First-principles data

With r2SCAN, we obtain for Ti2V2Si2C (Cm) (remark: doubtful: the cell and its end members may not have kept one structure) a ΔE_mix vs. C2/m Ti2V2C3 and C2/m Ti2V2Si3 of 99.31 meV per atom.